DFT results

Formula; System; Functional; Remark; Change in atomic-sphere s occupancy Δns (same atom, with the defect minus without)
amorphous ternary oxide containing gallium and zinc in a mole ratio of 5 to 1; "Ga atom (with a share of the trapped electrons; neighbours O at 1.89, 1.93 and 2.00 Å; nearest metal Zn at 2.45 Å; 3.59 Å from the defect) at interstitial H (charge -1; as a hydroxyl; nearest metals Ga at 2.3 Å, Ga at 2.6 Å, Ga at 2.7 Å, Zn at 3.0 Å and Ga at 3.2 Å)"; r²SCAN; "a learned potential made the glass; metals trap two of the electrons; includes a lasting rearrangement of the glass"; 0.13
amorphous oxide with a metal composition of In:Ga:Zn = 3:1:1; "Zn atom (with a share of the trapped electrons; neighbours O at 1.89, 1.98 and 2.27 Å; nearest metal Ga at 2.33 Å; 1.76 Å from the defect) at an O vacancy with one H 3.9 Å away (charge -1; as H on metal; the missing O was bonded to 2 In and 1 Zn; the metals nearest to the vacant site are Ga at 1.1 Å, Zn at 1.8 Å, Zn at 2.0 Å, In at 3.3 Å and Zn at 3.4 Å)"; r²SCAN; "a learned potential made the glass; it may ionize in a larger cell; metals trap two of the electrons, and in HSE06 such forms are almost never as stable as charge +1"; 0.14
amorphous In-Ga-Zn oxide (In:Ga:Zn = 2:3:1); "Zn atom (with a share of the trapped electrons; neighbours O at 2.00, 2.01 and 2.13 Å; nearest metal Ga at 2.45 Å; 1.63 Å from the defect) at an O vacancy (charge 0; the missing O was bonded to 2 In, 1 Ga and 1 Zn; nearest metals Zn at 1.6 Å, Ga at 1.7 Å, In at 2.4 Å, In at 2.6 Å and In at 3.5 Å)"; r²SCAN; a learned potential made the glass; 0.09
amorphous InGaZnO4; "Zn atom (with a share of the trapped electrons; neighbours O at 1.94, 2.01 and 2.20 Å; nearest metal In at 2.65 Å; 1.89 Å from the defect) at an O vacancy holding one H (charge -1; as H on metal; the missing O was bonded to 2 In, 1 Ga and 1 Zn; nearest metals In at 1.8 Å, Zn at 1.9 Å, Ga at 2.3 Å, In at 2.6 Å and Zn at 3.0 Å)"; r²SCAN; "a learned potential made the glass; it may ionize in a larger cell; metals trap two of the electrons, and in HSE06 such forms are almost never as stable as charge +1"; 0.07
amorphous In-Ga oxide (In:Ga = 1:5); "Ga atom (with a share of the trapped electrons; neighbours O at 1.88, 1.88 and 1.93 Å; nearest metal Ga at 2.47 Å; 1.5 Å from the defect) at an O vacancy with one H 2.8 Å away (charge -1; as H on metal; the missing O was bonded to 3 Ga; the metals nearest to the vacant site are Ga at 1.5 Å, Ga at 1.7 Å, Ga at 2.2 Å, Ga at 3.2 Å and Ga at 3.3 Å)"; r²SCAN; "a learned potential made the glass; metals trap two of the electrons, and in HSE06 such forms are almost never as stable as charge +1"; 0.11
amorphous Ga2O3; "Ga atom (with a share of the trapped electrons; neighbours O at 1.90, 1.94 and 1.96 Å; nearest metal Ga at 2.45 Å; 2.54 Å from the defect) at interstitial H (charge -1; as a hydroxyl; nearest metals Ga at 2.4 Å, Ga at 2.5 Å, Ga at 2.7 Å, Ga at 2.9 Å and Ga at 3.2 Å)"; r²SCAN; "a learned potential made the glass; metals trap two of the electrons; includes a lasting rearrangement of the glass"; 0.10
amorphous In-Ga-Zn oxide (In:Ga:Zn = 1:4:1); "Zn atom (with a share of the trapped electrons; neighbours O at 1.96, 1.99 and 2.04 Å; nearest metal Ga at 2.39 Å; 4.61 Å from the defect) at an O vacancy holding one H (charge -1; as H on metal; the missing O was bonded to 1 In, 1 Ga and 2 Zn; nearest metals Zn at 1.9 Å, Zn at 2.0 Å, Ga at 2.2 Å, In at 2.2 Å and Ga at 3.4 Å)"; r²SCAN; "a learned potential made the glass; metals trap two of the electrons, and in HSE06 such forms are almost never as stable as charge +1; includes a lasting rearrangement of the glass"; 0.05